| Crystal | System | Theory | Remark | Preferred charge state for a Fermi level at the valence band top of amorphous Si<sub>3</sub>N<sub>4</sub> [e] | Most stable charge state when E<sub>F</sub> lies at the CBM of a-Si<sub>3</sub>N<sub>4</sub> [e] |
|---|---|---|---|---|---|
| Si dangling-bond center (•Si≡N3) with its Si replaced by Sb near the interface between SiO<sub>2</sub> and the underlying Si<sub>3</sub>N<sub>4</sub> | in the amorphous Si<sub>3</sub>N<sub>4</sub>, 6.8 Å away from interface 1 | hybrid DFT (HSE06) | one site in one model; shallow levels aren't counted; the defect moves or rebonds away from this site | 1 | -2 |